Calculations on a C atom (in C12H15Hf; bonded to H, 2 C and Hf; one of 8 alike) of the adsorbed product of the step O-Hf(MeCp)2(OMe)* → O-HfH(MeCp)2* + H2C=O (earlier: Hf(MeCp)2Me(OMe) binds at O-H and loses Me as CH4) on α-cristobalite SiO₂(101) surface with 4.9 single silanol groups per nm² (coverage 0.61 per nm²) with PBEsol ΔSCF on r²SCAN+rVV10 geometries (remark: not checked against measurements; the product may have lower forms) yield a core-level C 1s binding-energy shift (relative to C bonded to H, 2 C and Hf in gaseous Hf(MeCp)2Me(OMe), a mean over 4 such atoms) of 0.40 eV.